Simulation summary

GGA-PBEsol gives polar Pca2₁ ZrO2 containing La on 6.25% of cation sites together with compensating O-site vacancies on 1.56% of O sites ((111) film, +1% biaxial strain, Zr30La2O63 SQS cell, homogeneous polarization switching via Pbcm with O crossing the cation planes) (remark: not checked against measurements) a polarization reversal barrier of 130.9 meV per formula unit, a reaction energy of polarization switching, E_final − E_initial, without dopant rearrangement of 1.7 meV per formula unit and a c-axis spontaneous polarization, half the polarization change on switching of 67.3 μC/cm2.

GGA-PBEsol predicts that polar orthorhombic (Pca21) ZrO2 with In on 6.25% of the cation sites and compensating vacancies on 1.56% of the O sites ((001) film at 0% biaxial strain, one quasi-random Zr30In2O63 cell, lowest unconstrained path found for polarization reversal in 32 formula units) (remark: not checked against measurements; its saddle is one of uniform reversal) has a polarization reversal barrier of 30.6 meV per formula unit.

r²SCAN predicts that wurtzite AlN co-doped with Ca (16.7% of cation sites) and Si (16.7% of cation sites) ((0001) film, -1% biaxial strain, Al32Ca8Si8N48 SQS cell, homogeneous polarization switching via the h-BN-like structure) (remark: not checked against measurements) has a polarization reversal barrier of 532.7 meV per formula unit, a reaction energy of polarization switching, E_final − E_initial, without dopant rearrangement of -9.0 meV per formula unit and a c-axis spontaneous polarization, half the polarization change on switching of 131.5 μC/cm2.